First-principles data

free-standing (001) slab of tetragonal (P42/nmc) HfO2 with 6 cation layers, hkl for a 3.6 × 3.6 × 5.2 Å cell, ε_biax = -3%, bare / HSE06 on r²SCAN+rVV10 geometries (remark: this method missed its lab check; the k-mesh can miss a band edge) / ionisation energy from the bulk band edge (mean of both faces) 9.03 eV
methylated a-SiO2 slab modeling SiOCH, bearing 2.8 Si-CH3 groups and 1.4 OH groups per nm², reaction Ru(chd)(CO)3 → Ru(chd)(CO)2* + CO (Ru(chd)(CO)3 = tricarbonyl(1,3-cyclohexadiene)ruthenium) at a full inhibitor layer of acetic acid (bound by AcOH + OH* → C2H3O2* + H2O; 0.7 per nm²), 1.45 nm² slab cell, gas phase at 10 Pa / transition-state theory on HSE06-D3(BJ)//r²SCAN+rVV10 (remark: not checked against measurements; an unconfirmed saddle; one patch of a glass that a learned potential made; the slab may have a lower form; with estimated vibrations) / log10 of the net rate per site in s⁻¹ at 150 °C, ignoring competing reactions -12.3 / log10 of the net rate per site in s⁻¹ at 250 °C, ignoring competing reactions -10.1 / log10 of the net rate per site in s⁻¹ at 350 °C, ignoring competing reactions -8.5
AlZr3 [Pm-3m, #221], 0.2 at% Zr above stoichiometry / PBEsol + transition-state theory with r²SCAN vibrations (remark: the same calculation in r2SCAN missed its lab check on diffusion in compounds; leaves out a mechanism that could be faster; a lower path may exist) / diffusion activation energy Q of Al for net transport, not tracer diffusion, at 300 °C 3.83 eV / base-10 logarithm of the net-transport diffusion coefficient of aluminum, as distinct from its tracer value, in cm²/s at 100 °C -53.6 / base-10 logarithm of the net-transport diffusion coefficient of aluminum, as distinct from its tracer value, in cm²/s at 300 °C -35.5 / base-10 logarithm of the net-transport diffusion coefficient of aluminum, as distinct from its tracer value, in cm²/s at 400 °C -30.5
Si0.5Ge0.5(001)-(2×1) at the Si in-plane lattice parameter (ε = −2.0%), otherwise clean, reaction H* + H* → H2(g) (recombinative desorption) at neighbouring atoms of two dimers in one row (Si-H and Si-H), in-plane supercell area 2.36 nm² / transition-state theory on r²SCAN+rVV10 (remark: this method missed its lab check on barriers; a higher saddle may lie on the way; one random arrangement of the alloy) / log₁₀ of the first-order rate constant for barrier crossing at 400 °C, in s⁻¹ -5.2 / log₁₀ of the first-order rate constant for barrier crossing at 600 °C, in s⁻¹ -0.7 / log₁₀ of the first-order rate constant for barrier crossing at 800 °C, in s⁻¹ 2.1 / log₁₀ of the first-order rate constant for barrier crossing at 1000 °C, in s⁻¹ 4.0
bare Mo(110) surface, ordered monolayer of the sulfonic acid C12H26O3S (R-SO3H → RSO3* + ½ H2, R = dodecyl), molecules packed at 4.09 per nm², 2 to a cell / rev-vdW-DF2 (remark: not checked against measurements) / grafting energy per molecule from the vapour onto the ungrafted surface (favourable when negative) -3.43 eV / grafting energy per unit area from the vapour onto the ungrafted surface (negative = favourable) -14.0 eV/nm² / work function of the bare surface 4.84 eV
amorphous InGaZnO4 generated with a cooling rate of 3 K/ps, In atom (neighbours O at 2.08, 2.14, 2.15, 2.22, 2.24 and 2.30 Å; nearest metal Zn at 2.92 Å; 4.73 Å from the defect) at an O vacancy (charge +1; the missing O was bonded to 1 Ga and 2 Zn; nearest metals Ga at 1.8 Å, Zn at 2.1 Å, Zn at 2.1 Å, Zn at 3.2 Å and Zn at 3.5 Å) / LAK on r²SCAN geometries (remark: a learned potential made the glass; this form is never the stable one in HSE06) / Ns↑ − Ns↓ in the atom's PAW sphere 0.003 electrons / np↑ − np↓ within the atomic PAW sphere 0.000 electrons / d component of the site-projected spin magnetisation (PAW sphere) 0.000 electrons
otherwise bare InP(001)(2×4) mixed-dimer surface, reaction AsH3(g) + Cl* → AsH2* + HCl(g) (exchange with a surface group; the molecule's H atom bonds to the surface group's Cl atom, and the rest of the molecule stays on the surface) at a surface In atom, next to an H-covered P atom, in-plane cell area 2.77 nm² / r²SCAN+rVV10 / ΔZPE‡ (transition state minus adsorbed state) -0.06 eV / zero-point vibrational energy (ZPVE) correction to the TS energy, relative to the separated reactants -0.02 eV / zero-point correction to E_ads before reaction 0.04 eV / ΔZPE of reaction (separated reactants → separated products) -0.03 eV
hydroxylated α-Al2O3(0001), with 15.3 bridging OH per nm², ordered monolayer of the silanetriol C12H28O3Si (O-H* + R-Si(OH)3 → O-Si(OH)2R* + H2O, R = dodecyl), 3.41 molecules per nm², 2 per cell / rev-vdW-DF2 (remark: this kind of calculation missed its lab check; such tilts were far too large; the silanes aren't cross-linked) / mean chain tilt from the substrate normal 51.5 °
diamond-cubic Ge [Fd-3m], interstitial B, charge +1, no free-carrier scattering, 1e20 defects/cm³ / r²SCAN + T-matrix and Boltzmann transport (remark: this method missed its lab check on dopants that give free carriers) / relative reduction in κph (300 K) 31 % / excess thermal resistivity at room temperature 7.6 m K/kW
dissociative ionization of gas-phase AsHBr by electron impact to give AsBr⁺ + H + 2e⁻ / ωB97M-V//ωB97X-D3(BJ) (remark: not checked against measurements) / 0 K thermochemical limit for the reaction 11.45 eV
outward migration of nitrogen at Rh(111), absorbed N (up to 2.15 Å deep) to adsorbed, each in its lowest-energy site, 1.8 atoms/nm² / r²SCAN+rVV10 + harmonic transition-state theory on rescaled rev-vdW-DF2 geometries and vibrations (remark: the slab may have a lower magnetic state) / base-10 logarithm of the rate constant in s⁻¹ at 200 °C 11.9 / base-10 logarithm of the rate constant in s⁻¹ at 300 °C 12.1 / base-10 logarithm of the rate constant in s⁻¹ at 400 °C 12.3
amorphous Si40O70 (SiOₓ, x = 1.75), one H2O molecule, passing through a ring of 11 Si and 9 O at one periodic cell's bottleneck, centred 2.03 Å from the nearest atom of the undisturbed structure, closest contact 1.68 Å between H of the gas and O of the glass / transition-state theory on r²SCAN+rVV10 (remark: not checked against measurements; the glass is a bond-switching model; may hold only below about 10^3 Pa; uncertain by an order of magnitude or more; a real film may be far more permeable) / log10 P at 25 °C for that cell (dilute-gas permeability P in mol/(m·s·Pa)) -21.4
the reaction CoH(PF2)(PF3)2* → Co(PF2)(PF3)2* + H* on Al/Co-terminated CoAl(110) / rev-vdW-DF2 (remark: this method missed its lab check; the program warned about an electronic state) / forward barrier Ea,fwd, referenced to the adsorbed reactant 0.10 eV
gaseous Ge(OH)(Me-amd)⁻, doublet, rearranged, anion of: (N,N'-dimethylacetamidinato)(hydroxo)germanium / ωB97X-D3(BJ) / zero-point energy 3.922 eV
reaction SiN(CH3)2* + H* → HN(CH3)2* + Si* on Si/Ti-terminated C54-TiSi2(131) (axes a < b < c) / harmonic transition-state theory on optB88-vdW//rev-vdW-DF2 (remark: the same calculation in rev-vdW-DF2 missed its lab check on barriers) / log10 of the forward rate constant in site⁻¹ s⁻¹ at 200 °C and unit coverages 2.2 / log10 of the forward rate constant in site⁻¹ s⁻¹ at 300 °C and unit coverages 4.3 / log10 of the forward rate constant in site⁻¹ s⁻¹ at 400 °C and unit coverages 5.8 / 300 °C reverse rate constant per site at unit coverages, log10(k/s⁻¹) 3.1
S_i at the fcc Cu asymmetric Σ75 (3 -4 0)/(2 -11 10) GB (52.2° misorientation), site ranked 21 of 62 by stability with a machine-learned interatomic potential (1 = most stable), 1.04 solute atoms/nm² / r²SCAN (remark: not checked against measurements; the solute changed the boundary's structure) / impurity segregation energy from the most stable site in the copper bulk (negative if the impurity is bound) -0.55 eV
reaction Ru(C6H6)(chd)* → Ru(cyclo[CCHCHCHCHCH])(chd)* + H* on Ru(0001) precovered with 5.0 O per nm², 1.59 nm² cell, chd: 1,3-cyclohexadiene / harmonic transition-state theory on RPBE//rev-vdW-DF2 (remark: may be too fast, as any rise to the separated fragments isn't counted; the reactant is unbound in this method, so this means little) / log₁₀ of the forward rate constant kf (s⁻¹) at 200 °C 9.7 / log₁₀ of the forward rate constant kf (s⁻¹) at 300 °C 10.3 / log₁₀ of the forward rate constant kf (s⁻¹) at 400 °C 10.7
ZrN [Fm-3m, #225], C_i, most stable site, C takes a site of N and pushes that atom out, C next to 1 N, host N displaced off the lattice sites, C taken from CH4 with release of H2 / r²SCAN+rVV10 on rescaled r²SCAN geometries (remark: not checked against measurements) / heat of solution without zero-point correction 5.27 eV / ZPE-corrected solution energy (ZPE from r2SCAN) 4.71 eV
OH/H-terminated Si(100)-(2×1) (one of each per dimer, all OH on the same side of the dimer row), surface Si atom (bonded to 3 Si, and to O of the adsorbate; 4.2 Å below the adsorbate-free surface's top heavy atom; one of 4 alike) beside reacted RuO4 (split into O2Ru (on Si) and 2 × O (on Si)), adsorbate coverage of 0.85 per nm² / HSE06 ΔSCF on r²SCAN+rVV10 geometries (remark: its lab check passed, but had no case like this; other products may be lower) / Si 2p3/2 core-electron binding energy (CEBE) from the adsorbate-free substrate's vacuum level on a scale anchored to one measured line 104.35 eV / Si 2p3/2 chemical shift referenced to the substrate's own Si 2p3/2 line 0.66 eV
N on O's site in amorphous In-Ga oxide (In:Ga = 1:1), charge 0, with N bonded to Ga at 1.88 Å, Ga at 1.89 Å, In at 2.19 Å / r²SCAN (remark: a learned potential made the glass) / net Bader charge of that nitrogen atom -1.17 e
gaseous ZnMe2(SMe2), name: (dimethyl sulfide)dimethylzinc / r²SCAN-D4//ωB97X-D3(BJ) (remark: not checked against measurements; the ion is at best metastable) / anion VDE (anion is a weakly bound complex of fragments) 3.13 eV
Al2Sr3Si2 [Immm, #71], r2SCAN-relaxed structure, a < b < c / PBEsol + Boltzmann transport with a constant mean free path (remark: not checked against measurements) / orbital MR (B ⊥ I, Bλ = 100 T nm, three-axis average) 0.72 % / orbital MR (B ⊥ I, Bλ = 1000 T nm, three-axis average) 31 % / longitudinal orbital MR ratio [ρ(B) − ρ(0)]/ρ(0) at Bℓ = 100 T nm, three-axis mean 0.25 % / longitudinal orbital MR ratio [ρ(B) − ρ(0)]/ρ(0) at Bℓ = 1000 T nm, three-axis mean 6.6 %
surface reaction NH2N_ads → NHN_ads + H_ads on single-crystal Ni(111) / harmonic transition-state theory on optB88-vdW//rev-vdW-DF2 (remark: the same calculation in rev-vdW-DF2 missed its lab check on barriers) / log₁₀ of the forward rate constant kf (s⁻¹) at 200 °C 1.2 / log₁₀ of the forward rate constant kf (s⁻¹) at 300 °C 3.2 / log₁₀ of the forward rate constant kf (s⁻¹) at 400 °C 4.6 / 300 °C reverse rate constant per site at unit coverages, log10(k/s⁻¹) 3.4
gas-phase ion-pair formation e⁻ + HfF2(NMe2)2 → HfF(NMe2)2⁺ + F⁻ + e⁻ / ωB97M-V//ωB97X-D3(BJ) (remark: not checked against measurements) / 0 K thermochemical limit for the reaction 9.63 eV
bixbyite In2O3 [Ia-3, #206], Li_In, In site with C2 symmetry, charge state -2, free-carrier scattering neglected / r²SCAN + T-matrix and Boltzmann transport (remark: this method missed its lab check on dopants that give free carriers; the defect's scattering is probably a little low; the change in the bonds probably reaches beyond the atoms calculated; rough, as an atom is too loosely held to be harmonic) / defect density required to reduce the lattice thermal conductivity by 10% at room temperature 4.4e+19 cm⁻³ / defect density required to reduce the lattice thermal conductivity by 50% at room temperature 7.3e+20 cm⁻³
gaseous ReO2Br, name: bromodioxorhenium / B2GP-PLYP-D3(BJ)//ωB97X-D3(BJ) (remark: not checked against measurements; spin-contaminated) / first vertical ionization energy 10.10 eV
molybdenum interstitial in amorphous Pd80Si20, inserted into the largest voids, then relaxed, average over sites / r²SCAN (remark: not checked against measurements; a learned potential made the glass) / solution energy relative to bulk Mo 1.49 eV
cubic BAs, H_As, neutral, H relaxed off-center, defect concentration 1 × 10²⁰ cm⁻³ / PBEsol (partly with r²SCAN force constants) + T-matrix and Boltzmann transport (remark: the same calculation in r2SCAN missed its lab check; from a small supercell, whose images affect the defect strongly) / mean defect scattering rate of 1.5 THz phonons 1.5 ns⁻¹ / mean defect scattering rate of 2 THz phonons 5.1 ns⁻¹ / mean defect scattering rate of 3 THz phonons 37 ns⁻¹ / mean defect scattering rate of 4 THz phonons 110 ns⁻¹ / mean defect scattering rate of 6 THz phonons 93 ns⁻¹ / mean defect scattering rate of 8 THz phonons 77 ns⁻¹
the gas-phase reaction Zn(iPr)2 + HF → Zn(iPr)F + C3H8 / ωB97M-V//PBE0-D3(BJ) (remark: not checked against measurements) / reaction enthalpy at 298 K -125.5 kJ/mol / reaction Gibbs energy, ΔrG, at T = 298 K and p = 1 bar -130 kJ/mol / reaction Gibbs energy, ΔrG, at T = 500 K and p = 1 bar -134 kJ/mol / reaction Gibbs energy, ΔrG, at T = 700 K and p = 1 bar -137 kJ/mol
near-interface Si dangling bond (back bonds: 2 Si, 1 O) in a HfO2/SiO2/Si(001) stack, 0.6 Å into the Si from interface 1, the upper (001) face of Si against SiO2, total charge 0, reaction: Si• + H2O → Si-OH + H / HSE06 (remark: one path at one site in one model; the released atom ends up bonded, not free; an end point may not be fully relaxed; the path dips below its end; not checked against measurements) / formation energy of the final state from the neutral dangling bond and gas-phase H2O -0.03 eV
clean W(110) surface, reaction HfCp2Cl2 → C10H9Cl2Hf* + H* (by C-H scission; HfCp2Cl2 = dichlorobis(cyclopentadienyl)hafnium) at a full inhibitor layer of aniline (bound by aniline → C6H6N* + ½ H2; 2.0 per nm²), 1.48 nm² slab cell, gas phase at 10 Pa / transition-state theory on optB88-vdW//r²SCAN+rVV10 (remark: not checked against measurements; assumes that the H is carried off; with estimated vibrations) / log10 of the net rate per site in s⁻¹ at 150 °C, ignoring competing reactions 3.5 / log10 of the net rate per site in s⁻¹ at 250 °C, ignoring competing reactions 2.6 / log10 of the net rate per site in s⁻¹ at 350 °C, ignoring competing reactions 1.9
layer of atomic F on the Ni/Si-terminated NiSi(111) surface, axes b < a < c, 10.4 F atoms/nm² / rev-vdW-DF2 (remark: this method missed its lab check on pure metals; metastable, as a structure with a displaced host atom lies lower) / mean adsorption energy per F atom (F taken from gaseous HF minus ½ H2, negative if exothermic) -1.20 eV